## AgReF6 in R-3
r²SCAN results
shortest Re–F distance: 1.90 Å
shortest Ag–F distance: 2.43 Å

## LaY2Zr in R3m, No. 160
r²SCAN results
shortest Y–Zr distance: 3.32 Å
smallest lanthanum–lanthanum separation d_min: 3.54 Å

## C12H16Cl2N4O5 in P-1, No. 2
r2SCAN+rVV10 results
shortest H–Cl distance: 1.98 Å

## MoMnP in P-62m, No. 189
r²SCAN results
shortest Mn–P distance: 2.31 Å
shortest Mo–P distance: 2.47 Å

## Nb3MoO8 in Cm
r2SCAN+U results
shortest Nb–O distance: 1.79 Å
shortest Mo–O distance: 2.04 Å

## Pt3AuSn6 in R-3m, No. 166
r²SCAN results
shortest Pt–Sn distance: 2.71 Å
shortest Pt–Au distance: 2.76 Å

## BaGd2Te4 in Pnma
r2SCAN+rVV10 results
shortest Gd–Te distance: 3.07 Å
shortest Ba–Te distance: 3.54 Å

## C3H6S4 in P2_1/c, No. 14
r2SCAN+rVV10 results
shortest C–H distance: 1.09 Å
shortest C–S distance: 1.79 Å